When Bi$_2$O$_3$ (bismuth sesquioxide) (#227) ((111) biaxial strain, ε = +1%) is calculated with PET-OMAD-S+D3(BJ) (machine-learned potential), the energy relative to the unstrained cell is 0.902 meV/atom and the mean in-plane stress, positive in tension is 0.852 GPa.